Simulation summary

Calculations on the reaction 1/2 Cl2(g) → Cl(surface) on Cl/O/Mo(110) (10.7 Cl nm⁻² adsorbed after ½ ML O in threefold hollows with 2×1 order) (1.12 nm² supercell) with rev-vdW-DF2//r²SCAN+rVV10 (remark: r2SCAN+rVV10 missed its lab check; a rebuilt layer, which a real surface needn't reach) yield a mean differential reaction energy over the range from zero to this coverage of -1.55 eV and a mean ΔE_rxn from 7.2 nm⁻² up to this coverage of -0.79 eV.

With r²SCAN+rVV10, we obtain for the reaction H(surface) + 1/2 F2(g) → F(surface) + 1/2 H2(g) on F-exchanged Si(110):H (one H per top Si atom) with 9.6 H per nm² converted to F (1.25 nm² supercell) (remark: this method missed its lab check on metals) a mean differential reaction energy over the range from zero to this coverage of -3.77 eV.

With RPBE//r²SCAN+rVV10, we obtain for the reaction Cl(g) → Cl(surface) on rearranged form of bare C54-TiSi2(001), after adsorbing 11.5 Cl per nm² (1.57 nm² supercell) (remark: not checked against measurements; a rebuilt layer, which a real surface needn't reach) a mean differential reaction energy over the range from zero to this coverage of -3.01 eV.

With RPBE//r²SCAN+rVV10, we obtain for the reaction H2O(g) → O(surface) + H2(g) on Al(110) surface carrying 26.7 adsorbed oxygen atoms per nm², with no termination before adsorption (0.90 nm² supercell) (remark: r2SCAN+rVV10 missed its lab check; a rebuilt layer, which a real surface needn't reach) a mean differential reaction energy over the range from zero to this coverage of -2.06 eV.

Calculations on the reaction NH2(surface) + 1/2 Br2(g) → Br(surface) + 1/2 N2(g) + H2(g) on AlN(0001) (initially 0.75 ML NH2 + 0.25 ML NH3 filling the Al top sites) with 9.0 Br atoms per nm² in place of NH2 (1.00 nm² supercell) with r²SCAN+rVV10 (remark: not checked against measurements; a rebuilt layer, which a real surface needn't reach; the polar slab has an unscreened field) yield a mean differential reaction energy over the range from zero to this coverage of 0.07 eV.

Calculations on the reaction HCl(g) → Cl(surface) + 1/2 H2(g) on initially bare Cu(111), after adsorbing 9.1 Cl per nm² (0.66 nm² cell) with r²SCAN+rVV10 (remark: this method missed its lab check) yield a mean differential reaction energy over the range from zero to this coverage of -0.97 eV.

With HSE06//r²SCAN+rVV10, we obtain for the reaction OH(surface) + 1/2 Br2(g) → Br(surface) + 1/2 O2(g) + 1/2 H2(g) on hydroxylated wurtzite ZnO(0001) (5.6 bridging OH nm⁻²) after Br substitution of 3.7 OH nm⁻² (1.08 nm² supercell) (remark: not checked against measurements; the polar slab has an unscreened field) a mean differential reaction energy over the range from zero to this coverage of 0.78 eV.

With RPBE//r²SCAN+rVV10, we obtain for the reaction OH(surface) + HF(g) → F(surface) + H2O(g) on α-cristobalite SiO2(101) with 4.9 single silanols per nm², after replacing 4.9 OH per nm² by F (1.63 nm² cell) (remark: not checked against measurements) a mean differential reaction energy over the range from zero to this coverage of -0.40 eV and a mean ΔE_rxn from 3.7 nm⁻² up to this coverage of -0.36 eV.

Calculations on the reaction O(surface) + 1/2 S2(g) → S(surface) + 1/2 O2(g) on initially bare (-111) surface of monoclinic ZrO2 with sulfur replacing 0.8 oxygen atoms per square nanometer (1.33 nm² supercell) with RPBE//r²SCAN+rVV10 (remark: not checked against measurements) yield a mean differential reaction energy over the range from zero to this coverage of 1.32 eV.

With r²SCAN+rVV10, we obtain for the reaction H2S(g) → S(surface) + H2(g) on initially bare RuAl(110), after adsorbing 12.0 S per nm² (1.00 nm² cell) (remark: this method missed its lab check; a rebuilt layer, which a real surface needn't reach; r2SCAN+rVV10's magnetism here may be an artefact) a mean differential reaction energy over the range from zero to this coverage of -1.50 eV.

With r²SCAN+rVV10, we obtain for the reaction O(surface) + 2 HCl(g) → 2 Cl(surface) + H2O(g) on originally adsorbate-free amorphous HfO2 following oxygen-to-chlorine exchange (5.0 O removed per nm², 2 Cl added per O removed) (1.20 nm² supercell) (remark: not checked against measurements; a rebuilt layer, which a real surface needn't reach; one patch of a glass that a learned potential made) a mean differential reaction energy over the range from zero to this coverage of -1.45 eV and a mean ΔE_rxn from 2.5 nm⁻² up to this coverage of -0.84 eV.

With rev-vdW-DF2//r²SCAN+rVV10, we obtain for the reaction HF(g) → HF(surface, split or whole) on initially clean α-MoO3(010) surface after adsorption of 10.8 HF molecules per nm² (1.29 nm² supercell) (remark: not checked against measurements; a rebuilt layer, which a real surface needn't reach; the slab may be too thin) a mean differential reaction energy over the range from zero to this coverage of -0.45 eV and a mean ΔE_rxn from 7.0 nm⁻² up to this coverage of -0.40 eV.

Calculations on the reaction 1/2 H2(g) → H(surface) on Ru(0001) surface carrying 7.9 adsorbed hydrogen atoms per nm², with no termination before adsorption (0.76 nm² supercell) with rev-vdW-DF2//r²SCAN+rVV10 (remark: r2SCAN+rVV10 missed its lab check) yield a mean differential reaction energy over the range from zero to this coverage of -0.58 eV and a mean ΔE_rxn from 5.3 nm⁻² up to this coverage of -0.55 eV.

Calculations on the reaction OH(surface) + HF(g) → F(surface) + H2O(g) on Si0.5Ge0.5(100), with OH on each dimer's Si and H on its Ge, on alternate sides of the row, after replacing 0.8 OH per nm² by F (1.23 nm² supercell) with RPBE//r²SCAN+rVV10 (remark: r2SCAN+rVV10 missed its lab check on metals; one random arrangement of the alloy) yield a mean differential reaction energy over the range from zero to this coverage of -0.44 eV.

Calculations on the reaction NH2(surface) + HF(g) → F(surface) + NH3(g) on NH2/NH-terminated a-Si3N4 after NH2 → F exchange at 2.6 sites/nm² (rearranged structure) (1.16 nm² supercell) with rev-vdW-DF2//r²SCAN+rVV10 (remark: not checked against measurements; its edge-sharing tetrahedra may be unusually reactive; one patch of a glass that a learned potential made) yield a mean differential reaction energy over the range from zero to this coverage of -0.91 eV and a mean ΔE_rxn from 1.7 nm⁻² up to this coverage of -0.82 eV.

With rev-vdW-DF2//r²SCAN+rVV10, we obtain for the reaction OH(surface) + 1/2 Br2(g) → Br(surface) + 1/2 O2(g) + 1/2 H2(g) on a-Al2O3 with surface OH (rearranged structure) after OH → Br exchange at 3.6 sites/nm² (1.11 nm² supercell) (remark: not checked against measurements; a rebuilt layer, which a real surface needn't reach; one patch of a glass that a learned potential made) a mean differential reaction energy over the range from zero to this coverage of 1.90 eV.